formula	case	functional	remark	result
N on O's site in amorphous In-Zn oxide (In:Zn = 1:5)	at an O site originally bonded to Zn at 1.95 Å, Zn at 1.96 Å, Zn at 1.96 Å, Zn at 2.01 Å, Fermi level at the conduction band minimum, against ½N2 and ½O2	DD-PBE0	a learned potential made the glass; not checked against measurements, and a related check on crystals missed; a single hole may be bound too weakly; one site in one model	energy of formation for charge state 0 4.89 eV
CH3CO on Ru(0001) with 13.8 preadsorbed O atoms per nm²	A = 1.02 nm²	r²SCAN+rVV10//rev-vdW-DF2	the same calculation in rev-vdW-DF2 missed its lab check on clean surfaces	E_form (ref. CH4(g), H2O(g), H2(g)) 2.99 eV; ΔΔE_ads vs. clean surface (positive = weaker binding) 1.46 eV
interstitial oxygen near the interface between amorphous SiO2 and the underlying amorphous InGaZnO4	0.4 Å into the amorphous InGaZnO4 from interface 2, bonded to 1 O + 1 Si at charge +1, bonded to 1 Si + 1 Zn at charge -2, Fermi level at the VBM of amorphous InGaZnO4, against O2 molecules	hybrid DFT (HSE06)	one site in one model; the defect moves or rebonds away from this site; not checked against measurements	formation energy for a defect charge of 0 1.18 eV; formation energy for a defect charge of -1 3.28 eV
CH3CH2C/Ir(111)	-	optB88-vdW//rev-vdW-DF2	the same calculation in rev-vdW-DF2 missed its lab check	reaction energy of formation from gaseous CH4 and gaseous H2 1.22 eV
Mo(CH3C(CH2)(CH3)N)((CH3)3CN) adsorbed on Si-terminated Mo3Si(110)	-	RPBE//rev-vdW-DF2	the same calculation in rev-vdW-DF2 missed its lab check	formation energy relative to Mo(s), CH4(g), NH3(g) and H2(g) 8.01 eV
CH3NH adsorbed on Ni/Si-terminated NiSi(010) (axes b < a < c)	-	rev-vdW-DF2	this method missed its lab check	E_form (ref. CH4(g), NH3(g), H2(g)) -0.21 eV
MoCp2 adsorbed on Mo/N-terminated β-Mo2N(001)	-	optB88-vdW//rev-vdW-DF2	the same calculation in rev-vdW-DF2 missed its lab check	formation energy (reference species: Mo(s), CH4(g), H2(g)) 8.92 eV
N on O's site in amorphous In-Ga-Zn oxide (In:Ga:Zn = 3:2:1)	at an O site originally bonded to Ga at 1.86 Å, Ga at 1.95 Å, In at 2.15 Å, Fermi level at the conduction band minimum, against ½N2 and ½O2	DD-PBE0	a learned potential made the glass; not checked against measurements, and a related check on crystals missed; one site in one model	energy of formation for charge state +1 5.47 eV; energy of formation for charge state -1 3.49 eV